Calculated properties

Calculations on BeGeAsP (space group #9) (temperature: 300, mass of: As, mass: 31.0) with Boltzmann equation in r2SCAN, with As's mass set to 31 yield a relative coherence contribution to the lattice thermal conductivity at 300 K (BTE, r2SCAN, one element's mass changed) of 0.00 %, a r2SCAN BTE 4ph share of heat-carrying phonon scattering at T = 300 K with mass substitution on one element of 5.0 %, a κ-weighted median phonon MFP at 300 K with mass substitution on one element (Boltzmann transport, r2SCAN meta-GGA) of 385.6 nm, an a-axis lattice thermal conductivity κ_lat at 300 K with mass substitution on one element (r2SCAN, phonon BTE) of 49.70 W m-1 K-1, a b-axis lattice thermal conductivity at 300 K (BTE, r2SCAN) with the atomic mass of one element changed of 52.40 W m-1 K-1 and a lattice thermal conductivity along the c axis at 300 K (BTE, r2SCAN, one element's mass modified) of 51.17 W m-1 K-1.

With Boltzmann equation in r2SCAN+rVV10, with Ga's mass set to 27, we obtain for Ga4SnSb2Te (space group #121) (temperature: 300, mass of: Ga, mass: 27.0) a relative coherence contribution to the lattice thermal conductivity at 300 K (BTE, r2SCAN, one element's mass changed) of 0.63 %, a r2SCAN BTE 4ph share of heat-carrying phonon scattering at T = 300 K with mass substitution on one element of 14.7 %, a κ-weighted median phonon MFP at 300 K with mass substitution on one element (Boltzmann transport, r2SCAN meta-GGA) of 275.0 nm, an a-axis lattice thermal conductivity κ_lat at 300 K with mass substitution on one element (r2SCAN, phonon BTE) of 22.78 W m-1 K-1, a b-axis lattice thermal conductivity at 300 K (BTE, r2SCAN) with the atomic mass of one element changed of 22.78 W m-1 K-1 and a lattice thermal conductivity along the c axis at 300 K (BTE, r2SCAN, one element's mass modified) of 19.42 W m-1 K-1.

Calculations on AgCdO2 (space group #2) (temperature: 300, grain: 20, mass of: Ag, mass: 197.0) with Boltzmann equation in r2SCAN, with Ag's mass set to 197 yield a relative coherence contribution to the lattice thermal conductivity at 300 K (BTE, r2SCAN, one element's mass changed) of 2.46 %, a r2SCAN BTE 4ph share of heat-carrying phonon scattering at T = 300 K with mass substitution on one element of 11.6 %, a κ-weighted median phonon MFP at 300 K with mass substitution on one element (Boltzmann transport, r2SCAN meta-GGA) of 35.9 nm, an a-axis lattice thermal conductivity κ_lat at 300 K with mass substitution on one element (r2SCAN, phonon BTE) of 4.78 W m-1 K-1, a b-axis lattice thermal conductivity at 300 K (BTE, r2SCAN) with the atomic mass of one element changed of 6.98 W m-1 K-1 and a lattice thermal conductivity along the c axis at 300 K (BTE, r2SCAN, one element's mass modified) of 5.61 W m-1 K-1.

Calculations on CaCd2O3 (space group #63) (temperature: 300, mass of: Ca, mass: 24.3) with Boltzmann equation in r2SCAN, with Ca's mass set to 24.3 yield a relative coherence contribution to the lattice thermal conductivity at 300 K (BTE, r2SCAN, one element's mass changed) of 2.28 %, a r2SCAN BTE 4ph share of heat-carrying phonon scattering at T = 300 K with mass substitution on one element of 10.8 %, a κ-weighted median phonon MFP at 300 K with mass substitution on one element (Boltzmann transport, r2SCAN meta-GGA) of 110.5 nm, an a-axis lattice thermal conductivity κ_lat at 300 K with mass substitution on one element (r2SCAN, phonon BTE) of 8.22 W m-1 K-1, a b-axis lattice thermal conductivity at 300 K (BTE, r2SCAN) with the atomic mass of one element changed of 8.06 W m-1 K-1 and a lattice thermal conductivity along the c axis at 300 K (BTE, r2SCAN, one element's mass modified) of 18.88 W m-1 K-1.

Calculations on HgBeSe2 (space group I-42d) (temperature: 300, mass of: Hg, mass: 112.4) with Boltzmann equation in r2SCAN, with Hg's mass set to 112.4 yield a relative coherence contribution to the lattice thermal conductivity at 300 K (BTE, r2SCAN, one element's mass changed) of 7.00 %, a r2SCAN BTE 4ph share of heat-carrying phonon scattering at T = 300 K with mass substitution on one element of 25.0 %, a κ-weighted median phonon MFP at 300 K with mass substitution on one element (Boltzmann transport, r2SCAN meta-GGA) of 80.3 nm, an a-axis lattice thermal conductivity κ_lat at 300 K with mass substitution on one element (r2SCAN, phonon BTE) of 2.24 W m-1 K-1, a b-axis lattice thermal conductivity at 300 K (BTE, r2SCAN) with the atomic mass of one element changed of 2.24 W m-1 K-1 and a lattice thermal conductivity along the c axis at 300 K (BTE, r2SCAN, one element's mass modified) of 1.95 W m-1 K-1.

Calculations on ZnTeO4 (space group Pbcn) (temperature: 300, mass of: Zn, mass: 24.3) with Boltzmann equation in r2SCAN, with Zn's mass set to 24.3 yield a relative coherence contribution to the lattice thermal conductivity at 300 K (BTE, r2SCAN, one element's mass changed) of 9.40 %, a r2SCAN BTE 4ph share of heat-carrying phonon scattering at T = 300 K with mass substitution on one element of 5.1 %, a κ-weighted median phonon MFP at 300 K with mass substitution on one element (Boltzmann transport, r2SCAN meta-GGA) of 26.5 nm, an a-axis lattice thermal conductivity κ_lat at 300 K with mass substitution on one element (r2SCAN, phonon BTE) of 4.49 W m-1 K-1, a b-axis lattice thermal conductivity at 300 K (BTE, r2SCAN) with the atomic mass of one element changed of 3.59 W m-1 K-1 and a lattice thermal conductivity along the c axis at 300 K (BTE, r2SCAN, one element's mass modified) of 5.53 W m-1 K-1.

With Boltzmann equation in r2SCAN, with Hg's mass set to 65.4, we obtain for ordered Hg0.2Cd0.8S (space group #160) (temperature: 300, mass of: Hg, mass: 65.4) a relative coherence contribution to the lattice thermal conductivity at 300 K (BTE, r2SCAN, one element's mass changed) of 4.06 %, a r2SCAN BTE 4ph share of heat-carrying phonon scattering at T = 300 K with mass substitution on one element of 41.9 %, a κ-weighted median phonon MFP at 300 K with mass substitution on one element (Boltzmann transport, r2SCAN meta-GGA) of 45.3 nm, an a-axis lattice thermal conductivity κ_lat at 300 K with mass substitution on one element (r2SCAN, phonon BTE) of 4.45 W m-1 K-1, a b-axis lattice thermal conductivity at 300 K (BTE, r2SCAN) with the atomic mass of one element changed of 4.45 W m-1 K-1 and a lattice thermal conductivity along the c axis at 300 K (BTE, r2SCAN, one element's mass modified) of 3.51 W m-1 K-1.

Calculations on zinc blende Ge0.5Si0.5 (space group #216) (temperature: 300, mass of: Si, mass: 72.6) with Boltzmann equation in r2SCAN+rVV10, with Si's mass set to 72.6 yield a relative coherence contribution to the lattice thermal conductivity at 300 K (BTE, r2SCAN, one element's mass changed) of 1.00 %, a r2SCAN BTE 4ph share of heat-carrying phonon scattering at T = 300 K with mass substitution on one element of 8.0 %, a κ-weighted median phonon MFP at 300 K with mass substitution on one element (Boltzmann transport, r2SCAN meta-GGA) of 317.9 nm, an a-axis lattice thermal conductivity κ_lat at 300 K with mass substitution on one element (r2SCAN, phonon BTE) of 79.36 W m-1 K-1, a b-axis lattice thermal conductivity at 300 K (BTE, r2SCAN) with the atomic mass of one element changed of 79.36 W m-1 K-1 and a lattice thermal conductivity along the c axis at 300 K (BTE, r2SCAN, one element's mass modified) of 79.36 W m-1 K-1.

With Boltzmann equation in r2SCAN, with Sr's mass set to 40.1, we obtain for Ruddlesden–Popper Sr3Sn2O7 (space group #36) (temperature: 300, mass of: Sr, mass: 40.1) a relative coherence contribution to the lattice thermal conductivity at 300 K (BTE, r2SCAN, one element's mass changed) of 26.46 %, a r2SCAN BTE 4ph share of heat-carrying phonon scattering at T = 300 K with mass substitution on one element of 14.6 %, a κ-weighted median phonon MFP at 300 K with mass substitution on one element (Boltzmann transport, r2SCAN meta-GGA) of 22.1 nm, an a-axis lattice thermal conductivity κ_lat at 300 K with mass substitution on one element (r2SCAN, phonon BTE) of 2.36 W m-1 K-1, a b-axis lattice thermal conductivity at 300 K (BTE, r2SCAN) with the atomic mass of one element changed of 2.95 W m-1 K-1 and a lattice thermal conductivity along the c axis at 300 K (BTE, r2SCAN, one element's mass modified) of 3.10 W m-1 K-1.

With Boltzmann equation in r2SCAN+rVV10, with K's mass set to 132.9, we obtain for KNdTe2 (space group #166) (temperature: 300, mass of: K, mass: 132.9) a relative coherence contribution to the lattice thermal conductivity at 300 K (BTE, r2SCAN, one element's mass changed) of 2.97 %, a r2SCAN BTE 4ph share of heat-carrying phonon scattering at T = 300 K with mass substitution on one element of 11.3 %, a κ-weighted median phonon MFP at 300 K with mass substitution on one element (Boltzmann transport, r2SCAN meta-GGA) of 15.1 nm, an a-axis lattice thermal conductivity κ_lat at 300 K with mass substitution on one element (r2SCAN, phonon BTE) of 2.53 W m-1 K-1, a b-axis lattice thermal conductivity at 300 K (BTE, r2SCAN) with the atomic mass of one element changed of 2.53 W m-1 K-1 and a lattice thermal conductivity along the c axis at 300 K (BTE, r2SCAN, one element's mass modified) of 1.71 W m-1 K-1.

With Boltzmann equation in r2SCAN, with V's mass set to 180.9, we obtain for Zn2VN3 (space group #36) (temperature: 300, grain: 20, mass of: V, mass: 180.9) a relative coherence contribution to the lattice thermal conductivity at 300 K (BTE, r2SCAN, one element's mass changed) of 0.46 %, a r2SCAN BTE 4ph share of heat-carrying phonon scattering at T = 300 K with mass substitution on one element of 7.7 %, a κ-weighted median phonon MFP at 300 K with mass substitution on one element (Boltzmann transport, r2SCAN meta-GGA) of 196.0 nm, an a-axis lattice thermal conductivity κ_lat at 300 K with mass substitution on one element (r2SCAN, phonon BTE) of 37.72 W m-1 K-1, a b-axis lattice thermal conductivity at 300 K (BTE, r2SCAN) with the atomic mass of one element changed of 38.25 W m-1 K-1 and a lattice thermal conductivity along the c axis at 300 K (BTE, r2SCAN, one element's mass modified) of 40.80 W m-1 K-1.

With Boltzmann equation in r2SCAN, with Ca's mass set to 87.6, we obtain for double perovskite Ca2ScSbO6 (temperature: 300, mass of: Ca, mass: 87.6) a relative coherence contribution to the lattice thermal conductivity at 300 K (BTE, r2SCAN, one element's mass changed) of 7.64 %, a r2SCAN BTE 4ph share of heat-carrying phonon scattering at T = 300 K with mass substitution on one element of 8.2 %, a κ-weighted median phonon MFP at 300 K with mass substitution on one element (Boltzmann transport, r2SCAN meta-GGA) of 69.3 nm, an a-axis lattice thermal conductivity κ_lat at 300 K with mass substitution on one element (r2SCAN, phonon BTE) of 5.37 W m-1 K-1, a b-axis lattice thermal conductivity at 300 K (BTE, r2SCAN) with the atomic mass of one element changed of 5.46 W m-1 K-1 and a lattice thermal conductivity along the c axis at 300 K (BTE, r2SCAN, one element's mass modified) of 5.78 W m-1 K-1.

With Boltzmann equation in r2SCAN, with Mo's mass set to 183.8, we obtain for wurtzite-derived Zn3MoN4 (temperature: 300, mass of: Mo, mass: 183.8) a relative coherence contribution to the lattice thermal conductivity at 300 K (BTE, r2SCAN, one element's mass changed) of 0.54 %, a r2SCAN BTE 4ph share of heat-carrying phonon scattering at T = 300 K with mass substitution on one element of 8.3 %, a κ-weighted median phonon MFP at 300 K with mass substitution on one element (Boltzmann transport, r2SCAN meta-GGA) of 203.5 nm, an a-axis lattice thermal conductivity κ_lat at 300 K with mass substitution on one element (r2SCAN, phonon BTE) of 35.16 W m-1 K-1, a b-axis lattice thermal conductivity at 300 K (BTE, r2SCAN) with the atomic mass of one element changed of 32.01 W m-1 K-1 and a lattice thermal conductivity along the c axis at 300 K (BTE, r2SCAN, one element's mass modified) of 39.09 W m-1 K-1.

Calculations on NaHoSe2 (space group #166) (temperature: 300, grain: 20, mass of: Na, mass: 6.9) with Boltzmann equation in r2SCAN, with Na's mass set to 6.9 yield a relative coherence contribution to the lattice thermal conductivity at 300 K (BTE, r2SCAN, one element's mass changed) of 1.76 %, a r2SCAN BTE 4ph share of heat-carrying phonon scattering at T = 300 K with mass substitution on one element of 10.5 %, a κ-weighted median phonon MFP at 300 K with mass substitution on one element (Boltzmann transport, r2SCAN meta-GGA) of 21.1 nm, an a-axis lattice thermal conductivity κ_lat at 300 K with mass substitution on one element (r2SCAN, phonon BTE) of 5.01 W m-1 K-1, a b-axis lattice thermal conductivity at 300 K (BTE, r2SCAN) with the atomic mass of one element changed of 5.01 W m-1 K-1 and a lattice thermal conductivity along the c axis at 300 K (BTE, r2SCAN, one element's mass modified) of 1.91 W m-1 K-1.

With Boltzmann equation in r2SCAN, with Cs's mass set to 39, we obtain for ABW-type CsAlSiO4 (temperature: 300, mass of: Cs, mass: 39.0) a relative coherence contribution to the lattice thermal conductivity at 300 K (BTE, r2SCAN, one element's mass changed) of 27.82 %, a r2SCAN BTE 4ph share of heat-carrying phonon scattering at T = 300 K with mass substitution on one element of 24.0 %, a κ-weighted median phonon MFP at 300 K with mass substitution on one element (Boltzmann transport, r2SCAN meta-GGA) of 2.5 nm, an a-axis lattice thermal conductivity κ_lat at 300 K with mass substitution on one element (r2SCAN, phonon BTE) of 1.07 W m-1 K-1, a b-axis lattice thermal conductivity at 300 K (BTE, r2SCAN) with the atomic mass of one element changed of 2.64 W m-1 K-1 and a lattice thermal conductivity along the c axis at 300 K (BTE, r2SCAN, one element's mass modified) of 2.74 W m-1 K-1.

Calculations on wurtzite-stannite Cu2CdGeS4 (space group Pmn21) (temperature: 300, mass of: Cu, mass: 6.9) with Boltzmann equation in r2SCAN+rVV10, with Cu's mass set to 6.9 yield a relative coherence contribution to the lattice thermal conductivity at 300 K (BTE, r2SCAN, one element's mass changed) of 1.92 %, a r2SCAN BTE 4ph share of heat-carrying phonon scattering at T = 300 K with mass substitution on one element of 12.7 %, a κ-weighted median phonon MFP at 300 K with mass substitution on one element (Boltzmann transport, r2SCAN meta-GGA) of 128.1 nm, an a-axis lattice thermal conductivity κ_lat at 300 K with mass substitution on one element (r2SCAN, phonon BTE) of 6.39 W m-1 K-1, a b-axis lattice thermal conductivity at 300 K (BTE, r2SCAN) with the atomic mass of one element changed of 4.63 W m-1 K-1 and a lattice thermal conductivity along the c axis at 300 K (BTE, r2SCAN, one element's mass modified) of 5.84 W m-1 K-1.

With Boltzmann equation in r2SCAN, with Te's mass set to 57.4, we obtain for Ca2ZnTe2S (space group #36) (temperature: 300, mass of: Te, mass: 57.4) a relative coherence contribution to the lattice thermal conductivity at 300 K (BTE, r2SCAN, one element's mass changed) of 8.04 %, a r2SCAN BTE 4ph share of heat-carrying phonon scattering at T = 300 K with mass substitution on one element of 9.3 %, a κ-weighted median phonon MFP at 300 K with mass substitution on one element (Boltzmann transport, r2SCAN meta-GGA) of 35.2 nm, an a-axis lattice thermal conductivity κ_lat at 300 K with mass substitution on one element (r2SCAN, phonon BTE) of 2.43 W m-1 K-1, a b-axis lattice thermal conductivity at 300 K (BTE, r2SCAN) with the atomic mass of one element changed of 2.59 W m-1 K-1 and a lattice thermal conductivity along the c axis at 300 K (BTE, r2SCAN, one element's mass modified) of 3.70 W m-1 K-1.

With Boltzmann equation in r2SCAN, with Sr's mass set to 300, we obtain for SrAl2S4 (space group #66) (temperature: 300, grain: 20, mass of: Sr, mass: 300.0) a relative coherence contribution to the lattice thermal conductivity at 300 K (BTE, r2SCAN, one element's mass changed) of 3.00 %, a r2SCAN BTE 4ph share of heat-carrying phonon scattering at T = 300 K with mass substitution on one element of 10.0 %, a κ-weighted median phonon MFP at 300 K with mass substitution on one element (Boltzmann transport, r2SCAN meta-GGA) of 20.4 nm, an a-axis lattice thermal conductivity κ_lat at 300 K with mass substitution on one element (r2SCAN, phonon BTE) of 8.44 W m-1 K-1, a b-axis lattice thermal conductivity at 300 K (BTE, r2SCAN) with the atomic mass of one element changed of 1.95 W m-1 K-1 and a lattice thermal conductivity along the c axis at 300 K (BTE, r2SCAN, one element's mass modified) of 1.96 W m-1 K-1.

With Boltzmann equation in r2SCAN+rVV10, with Bi's mass set to 138.9, we obtain for tetragonal BiOI (space group P4/nmm) (temperature: 300, mass of: Bi, mass: 138.9) a relative coherence contribution to the lattice thermal conductivity at 300 K (BTE, r2SCAN, one element's mass changed) of 4.00 %, a r2SCAN BTE 4ph share of heat-carrying phonon scattering at T = 300 K with mass substitution on one element of 17.6 %, a κ-weighted median phonon MFP at 300 K with mass substitution on one element (Boltzmann transport, r2SCAN meta-GGA) of 21.9 nm, an a-axis lattice thermal conductivity κ_lat at 300 K with mass substitution on one element (r2SCAN, phonon BTE) of 4.68 W m-1 K-1, a b-axis lattice thermal conductivity at 300 K (BTE, r2SCAN) with the atomic mass of one element changed of 4.68 W m-1 K-1 and a lattice thermal conductivity along the c axis at 300 K (BTE, r2SCAN, one element's mass modified) of 0.56 W m-1 K-1.

Calculations on ordered Mg0.5Zn0.5O (space group #156) (temperature: 300, mass of: Mg, mass: 65.4) with Boltzmann equation in r2SCAN, with Mg's mass set to 65.4 yield a relative coherence contribution to the lattice thermal conductivity at 300 K (BTE, r2SCAN, one element's mass changed) of 0.18 %, a r2SCAN BTE 4ph share of heat-carrying phonon scattering at T = 300 K with mass substitution on one element of 8.1 %, a κ-weighted median phonon MFP at 300 K with mass substitution on one element (Boltzmann transport, r2SCAN meta-GGA) of 104.8 nm, an a-axis lattice thermal conductivity κ_lat at 300 K with mass substitution on one element (r2SCAN, phonon BTE) of 50.58 W m-1 K-1, a b-axis lattice thermal conductivity at 300 K (BTE, r2SCAN) with the atomic mass of one element changed of 50.58 W m-1 K-1 and a lattice thermal conductivity along the c axis at 300 K (BTE, r2SCAN, one element's mass modified) of 46.53 W m-1 K-1.

With Boltzmann equation in r2SCAN, with Hg's mass set to 112.4, we obtain for Mg2HgTe3 (space group #44) (temperature: 300, mass of: Hg, mass: 112.4) a relative coherence contribution to the lattice thermal conductivity at 300 K (BTE, r2SCAN, one element's mass changed) of 2.74 %, a r2SCAN BTE 4ph share of heat-carrying phonon scattering at T = 300 K with mass substitution on one element of 28.5 %, a κ-weighted median phonon MFP at 300 K with mass substitution on one element (Boltzmann transport, r2SCAN meta-GGA) of 85.7 nm, an a-axis lattice thermal conductivity κ_lat at 300 K with mass substitution on one element (r2SCAN, phonon BTE) of 2.13 W m-1 K-1, a b-axis lattice thermal conductivity at 300 K (BTE, r2SCAN) with the atomic mass of one element changed of 2.85 W m-1 K-1 and a lattice thermal conductivity along the c axis at 300 K (BTE, r2SCAN, one element's mass modified) of 2.31 W m-1 K-1.

With Boltzmann equation in r2SCAN+rVV10, with Se's mass set to 127.6, we obtain for Mg4ZnSe5 (space group R3m) (temperature: 300, grain: 1, mass of: Se, mass: 127.6) a relative coherence contribution to the lattice thermal conductivity at 300 K (BTE, r2SCAN, one element's mass changed) of 1.08 %, a r2SCAN BTE 4ph share of heat-carrying phonon scattering at T = 300 K with mass substitution on one element of 14.3 %, a κ-weighted median phonon MFP at 300 K with mass substitution on one element (Boltzmann transport, r2SCAN meta-GGA) of 61.1 nm, an a-axis lattice thermal conductivity κ_lat at 300 K with mass substitution on one element (r2SCAN, phonon BTE) of 13.85 W m-1 K-1, a b-axis lattice thermal conductivity at 300 K (BTE, r2SCAN) with the atomic mass of one element changed of 13.85 W m-1 K-1 and a lattice thermal conductivity along the c axis at 300 K (BTE, r2SCAN, one element's mass modified) of 11.34 W m-1 K-1.

With Boltzmann equation in r2SCAN, with Al's mass set to 92.9, we obtain for AlTaO4 (space group C2/m) (temperature: 300, mass of: Al, mass: 92.9) a relative coherence contribution to the lattice thermal conductivity at 300 K (BTE, r2SCAN, one element's mass changed) of 2.21 %, a r2SCAN BTE 4ph share of heat-carrying phonon scattering at T = 300 K with mass substitution on one element of 3.1 %, a κ-weighted median phonon MFP at 300 K with mass substitution on one element (Boltzmann transport, r2SCAN meta-GGA) of 94.2 nm, an a-axis lattice thermal conductivity κ_lat at 300 K with mass substitution on one element (r2SCAN, phonon BTE) of 12.80 W m-1 K-1, a b-axis lattice thermal conductivity at 300 K (BTE, r2SCAN) with the atomic mass of one element changed of 17.72 W m-1 K-1 and a lattice thermal conductivity along the c axis at 300 K (BTE, r2SCAN, one element's mass modified) of 13.87 W m-1 K-1.

Calculations on Mg2Pt3O8 (space group #166) (temperature: 300, mass of: Pt, mass: 42.0) with Boltzmann equation in r2SCAN, with Pt's mass set to 42 yield a relative coherence contribution to the lattice thermal conductivity at 300 K (BTE, r2SCAN, one element's mass changed) of 2.22 %, a r2SCAN BTE 4ph share of heat-carrying phonon scattering at T = 300 K with mass substitution on one element of 7.5 %, a κ-weighted median phonon MFP at 300 K with mass substitution on one element (Boltzmann transport, r2SCAN meta-GGA) of 57.4 nm, an a-axis lattice thermal conductivity κ_lat at 300 K with mass substitution on one element (r2SCAN, phonon BTE) of 24.38 W m-1 K-1, a b-axis lattice thermal conductivity at 300 K (BTE, r2SCAN) with the atomic mass of one element changed of 24.38 W m-1 K-1 and a lattice thermal conductivity along the c axis at 300 K (BTE, r2SCAN, one element's mass modified) of 11.98 W m-1 K-1.

Calculations on MgGaAlTe4 (space group #82) (temperature: 300, mass of: Mg, mass: 112.4) with Boltzmann equation in r2SCAN, with Mg's mass set to 112.4 yield a relative coherence contribution to the lattice thermal conductivity at 300 K (BTE, r2SCAN, one element's mass changed) of 1.02 %, a r2SCAN BTE 4ph share of heat-carrying phonon scattering at T = 300 K with mass substitution on one element of 8.1 %, a κ-weighted median phonon MFP at 300 K with mass substitution on one element (Boltzmann transport, r2SCAN meta-GGA) of 93.5 nm, an a-axis lattice thermal conductivity κ_lat at 300 K with mass substitution on one element (r2SCAN, phonon BTE) of 3.64 W m-1 K-1, a b-axis lattice thermal conductivity at 300 K (BTE, r2SCAN) with the atomic mass of one element changed of 3.64 W m-1 K-1 and a lattice thermal conductivity along the c axis at 300 K (BTE, r2SCAN, one element's mass modified) of 4.49 W m-1 K-1.

With Boltzmann equation in r2SCAN, with Cu's mass set to 107.9, we obtain for Cu2GaAlO4 (space group #164) (temperature: 300, mass of: Cu, mass: 107.9) a relative coherence contribution to the lattice thermal conductivity at 300 K (BTE, r2SCAN, one element's mass changed) of 1.00 %, a r2SCAN BTE 4ph share of heat-carrying phonon scattering at T = 300 K with mass substitution on one element of 9.0 %, a κ-weighted median phonon MFP at 300 K with mass substitution on one element (Boltzmann transport, r2SCAN meta-GGA) of 122.8 nm, an a-axis lattice thermal conductivity κ_lat at 300 K with mass substitution on one element (r2SCAN, phonon BTE) of 32.24 W m-1 K-1, a b-axis lattice thermal conductivity at 300 K (BTE, r2SCAN) with the atomic mass of one element changed of 32.24 W m-1 K-1 and a lattice thermal conductivity along the c axis at 300 K (BTE, r2SCAN, one element's mass modified) of 53.06 W m-1 K-1.

With Boltzmann equation in r2SCAN+rVV10, with Ge's mass set to 28.1, we obtain for orthorhombic MgGeN2 (temperature: 300, mass of: Ge, mass: 28.1) a relative coherence contribution to the lattice thermal conductivity at 300 K (BTE, r2SCAN, one element's mass changed) of 0.49 %, a r2SCAN BTE 4ph share of heat-carrying phonon scattering at T = 300 K with mass substitution on one element of 2.3 %, a κ-weighted median phonon MFP at 300 K with mass substitution on one element (Boltzmann transport, r2SCAN meta-GGA) of 223.9 nm, an a-axis lattice thermal conductivity κ_lat at 300 K with mass substitution on one element (r2SCAN, phonon BTE) of 78.28 W m-1 K-1, a b-axis lattice thermal conductivity at 300 K (BTE, r2SCAN) with the atomic mass of one element changed of 77.92 W m-1 K-1 and a lattice thermal conductivity along the c axis at 300 K (BTE, r2SCAN, one element's mass modified) of 80.37 W m-1 K-1.

With Boltzmann equation in r2SCAN+rVV10, with P's mass set to 300, we obtain for Ba3As2P (space group #189) (temperature: 300, mass of: P, mass: 300.0) a relative coherence contribution to the lattice thermal conductivity at 300 K (BTE, r2SCAN, one element's mass changed) of 6.03 %, a r2SCAN BTE 4ph share of heat-carrying phonon scattering at T = 300 K with mass substitution on one element of 4.5 %, a κ-weighted median phonon MFP at 300 K with mass substitution on one element (Boltzmann transport, r2SCAN meta-GGA) of 32.9 nm, an a-axis lattice thermal conductivity κ_lat at 300 K with mass substitution on one element (r2SCAN, phonon BTE) of 1.41 W m-1 K-1, a b-axis lattice thermal conductivity at 300 K (BTE, r2SCAN) with the atomic mass of one element changed of 1.41 W m-1 K-1 and a lattice thermal conductivity along the c axis at 300 K (BTE, r2SCAN, one element's mass modified) of 1.54 W m-1 K-1.

With Boltzmann equation in r2SCAN, with S's mass set to 5.8, we obtain for chalcopyrite CuAlS2 (space group #122) (temperature: 300, mass of: S, mass: 5.8) a relative coherence contribution to the lattice thermal conductivity at 300 K (BTE, r2SCAN, one element's mass changed) of 0.85 %, a r2SCAN BTE 4ph share of heat-carrying phonon scattering at T = 300 K with mass substitution on one element of 19.3 %, a κ-weighted median phonon MFP at 300 K with mass substitution on one element (Boltzmann transport, r2SCAN meta-GGA) of 411.3 nm, an a-axis lattice thermal conductivity κ_lat at 300 K with mass substitution on one element (r2SCAN, phonon BTE) of 10.70 W m-1 K-1, a b-axis lattice thermal conductivity at 300 K (BTE, r2SCAN) with the atomic mass of one element changed of 10.70 W m-1 K-1 and a lattice thermal conductivity along the c axis at 300 K (BTE, r2SCAN, one element's mass modified) of 11.30 W m-1 K-1.

With Boltzmann equation in r2SCAN, with Al's mass set to 69.7, we obtain for ordered AlSb0.5P0.5 (space group #160) (temperature: 300, mass of: Al, mass: 69.7) a relative coherence contribution to the lattice thermal conductivity at 300 K (BTE, r2SCAN, one element's mass changed) of 0.21 %, a r2SCAN BTE 4ph share of heat-carrying phonon scattering at T = 300 K with mass substitution on one element of 11.3 %, a κ-weighted median phonon MFP at 300 K with mass substitution on one element (Boltzmann transport, r2SCAN meta-GGA) of 249.0 nm, an a-axis lattice thermal conductivity κ_lat at 300 K with mass substitution on one element (r2SCAN, phonon BTE) of 29.05 W m-1 K-1, a b-axis lattice thermal conductivity at 300 K (BTE, r2SCAN) with the atomic mass of one element changed of 29.05 W m-1 K-1 and a lattice thermal conductivity along the c axis at 300 K (BTE, r2SCAN, one element's mass modified) of 25.35 W m-1 K-1.

With Boltzmann equation in r2SCAN, with Mg's mass set to 112.4, we obtain for chalcopyrite MgSnAs2 (space group I-42d) (temperature: 300, mass of: Mg, mass: 112.4) a relative coherence contribution to the lattice thermal conductivity at 300 K (BTE, r2SCAN, one element's mass changed) of 1.10 %, a r2SCAN BTE 4ph share of heat-carrying phonon scattering at T = 300 K with mass substitution on one element of 11.9 %, a κ-weighted median phonon MFP at 300 K with mass substitution on one element (Boltzmann transport, r2SCAN meta-GGA) of 256.8 nm, an a-axis lattice thermal conductivity κ_lat at 300 K with mass substitution on one element (r2SCAN, phonon BTE) of 11.98 W m-1 K-1, a b-axis lattice thermal conductivity at 300 K (BTE, r2SCAN) with the atomic mass of one element changed of 11.98 W m-1 K-1 and a lattice thermal conductivity along the c axis at 300 K (BTE, r2SCAN, one element's mass modified) of 13.05 W m-1 K-1.

Calculations on zinc blende BePo (temperature: 300, mass of: Be, mass: 1.0) with Boltzmann equation in r2SCAN, with Be's mass set to 1 yield a relative coherence contribution to the lattice thermal conductivity at 300 K (BTE, r2SCAN, one element's mass changed) of 0.11 %, a r2SCAN BTE 4ph share of heat-carrying phonon scattering at T = 300 K with mass substitution on one element of 14.3 %, a κ-weighted median phonon MFP at 300 K with mass substitution on one element (Boltzmann transport, r2SCAN meta-GGA) of 565.9 nm, an a-axis lattice thermal conductivity κ_lat at 300 K with mass substitution on one element (r2SCAN, phonon BTE) of 164.28 W m-1 K-1, a b-axis lattice thermal conductivity at 300 K (BTE, r2SCAN) with the atomic mass of one element changed of 164.28 W m-1 K-1 and a lattice thermal conductivity along the c axis at 300 K (BTE, r2SCAN, one element's mass modified) of 164.28 W m-1 K-1.